Computed values

[DFT (r2SCAN)] a-Sc₀.₈Ti₀.₂O₁.₆ on a GaN substrate (remark: a learned potential made the glass): insulator density = 3.594 g/cm³, insulator's optical permittivity = 4.290
[DFT (r2SCAN)] a-Mg₀.₆B₀.₄O₁.₂ on a 4H-SiC substrate (remark: a learned potential made the glass): insulator density = 2.448 g/cm³, insulator's optical permittivity = 2.427
[DFT (r2SCAN)] a-SiSnO₄ on a Ga₂AsSb substrate (remark: a learned potential made the glass; this method failed its lab check): insulator density = 3.737 g/cm³, insulator's optical permittivity = 2.690
[DFT (r2SCAN)] a-Hf₀.₇Sn₀.₃O₂ on a 4H-SiC substrate (remark: a learned potential made the glass): insulator density = 7.950 g/cm³, insulator's optical permittivity = 3.957
[DFT (r2SCAN)] amorphous Hf0.6B0.4O1.8 on GaN (remark: a learned potential made the glass): insulator density = 6.432 g/cm³, insulator's optical permittivity = 3.334
[DFT (r2SCAN)] a-Zr₀.₈Ta₀.₂O₂.₁ on a Si₃Ge substrate (remark: a learned potential made the glass; this method failed its lab check): insulator density = 5.717 g/cm³, insulator's optical permittivity = 4.377
[DFT (r2SCAN)] amorphous Ta0.6Si0.4O1.67N0.42 on GaN (remark: a learned potential made the glass): insulator density = 5.532 g/cm³, insulator's optical permittivity = 3.755
[DFT (r2SCAN)] a-Ga₀.₇Al₀.₃O₁.₅ on a 4H-SiC substrate (remark: a learned potential made the glass): insulator density = 4.323 g/cm³, insulator's optical permittivity = 3.113
[DFT (r2SCAN)] a-Mg₀.₇Ta₀.₃O₁.₄₅ on a monolayer MoS₂ substrate (remark: a learned potential made the glass; this method failed its lab check): insulator density = 5.196 g/cm³, insulator's optical permittivity = 3.300
[DFT (r2SCAN)] amorphous GeO2 on Si3Ge (remark: a learned potential made the glass; this method failed its lab check): insulator density = 3.559 g/cm³, insulator's optical permittivity = 2.553
[DFT (r2SCAN)] a-Mg₂Ta₂O₇ on a monolayer WS₂ substrate (remark: a learned potential made the glass; this method failed its lab check): insulator density = 5.993 g/cm³, insulator's optical permittivity = 3.487
[DFT (r2SCAN)] amorphous Lu0.8Ti0.2O1.6 on Si (remark: a learned potential made the glass; this method failed its lab check): insulator density = 8.281 g/cm³, insulator's optical permittivity = 3.940